Computed values

Task: estimate the DFT (r2SCAN) result for Ti2Ni2IrCuAl2 in P-4m2, #115.
Answer: calculated band gap 0.00 eV

Q: What does r²SCAN+U give for NaLiPu2Br8 in P2/m?
A: The first-neighbor distance r(Li–Br) is 2.75 Å, the first-neighbor distance r(Pu–Br) is 2.84 Å and the first-neighbor distance r(Na–Br) is 2.94 Å.

Task: estimate the r²SCAN+rVV10 result for Li3YAc2Se6 in C2/m.
Answer: m*_DOS (electrons) 1.0 m₀, effective conduction band density of states (300 K) 2.7e+19 per cm³, energy of the next conduction band above the lowest one 0.15 eV, effective mass of a hole (m*h) 0.70 m₀, DOS effective mass m*_DOS (holes) 1.9 m₀ and effective DOS Nv (T = 300 K) 6.7e+19 per cm³

Task: estimate the DFT (r2SCAN) result for Y3Ga3Al in C2/m, #12.
Answer: ρλ along the worst axis 44.5 ×10⁻¹⁶ Ω m² and charge-current spin polarization Pj 33 %

Q: What does hybrid DFT (HSE06) give for NiPd in R-3m, #166?
A: The calculated band gap is 0.00 eV.

Task: estimate the r²SCAN+rVV10 result for RbCeMnS3 in Cmcm, #63.
Answer: calculated band gap 0.69 eV

Task: estimate the DFT (r2SCAN) result for Pd8ZnIn2 in C2/m, #12.
Answer: R(450 nm) 54 %, R(550 nm) 58 %, R(633 nm) 61 % and R(650 nm) 62 %

Q: What does r²SCAN+rVV10 give for CaGa2Te4 in I-4?
A: The hole effective mass mh* in the (001) plane is 1.9 m₀ and the mh* (∥ c) is 1.7 m₀.

Task: estimate the DFT (r2SCAN) result for MgAu7 in I4/mmm.
Answer: elastic constant C11 166 GPa, elastic constant C12 127 GPa, elastic constant C13 127 GPa, elastic constant C33 170 GPa, elastic constant C44 37.3 GPa and elastic constant C66 35.6 GPa

Q: What does DFT (r2SCAN) give for Mg4Pt5Zn in P4/mmm, #123?
A: The DOS(EF) (with SOC) is 0.20 per eV per atom and the cohesive energy per atom with spin-orbit coupling (SOC) is 4.22 eV atom⁻¹.

Task: estimate the DFT (r2SCAN) result for Na2Y2O(BO3)2 in P2_1/c, #14.
Answer: valence-band hole effective mass at an angle of 12° to c 4.5 m₀, effective hole mass parallel to b 11 m₀ and hole mass 12° off the bc-plane normal 12 m₀

Q: What does r²SCAN+U+rVV10 give for RbPbCoCl5 in C2/c, #15?
A: The valence-band hole effective mass at an angle of 2° to c is 0.90 m₀, the effective hole mass parallel to b is 6.2 m₀ and the hole mass 2° off the bc-plane normal is 15 m₀.

Q: What does DFT (r2SCAN) give for TlNbO(P2O7) in P2_1/c, #14?
A: The elastic constant C11 is 70.0 GPa, the elastic constant C12 is 21.1 GPa, the elastic constant C13 is 5.1 GPa, the elastic constant C22 is 79.9 GPa, the elastic constant C23 is 39.8 GPa and the elastic constant C33 is 50.3 GPa.

Task: estimate the r²SCAN+rVV10 result for Fr2Ag2SeS in P2_1/m, #11.
Answer: energy above hull (E_hull) 26 meV/atom, ρ_calc 5.24 g/cm3 and ΔEf with SOC -0.735 eV atom⁻¹

Q: What does r²SCAN+U+rVV10 give for TlTi2Br6 in C2/m, #12?
A: The site-projected magnetic moment of Ti is 1.26 Bohr magnetons.

Q: What does DFT (r2SCAN) give for Li3TbY2Se6 in C2/m, #12?
A: The first-neighbor distance r(Li–Se) is 2.84 Å, the first-neighbor distance r(Y–Se) is 2.86 Å and the first-neighbor distance r(Tb–Se) is 2.87 Å.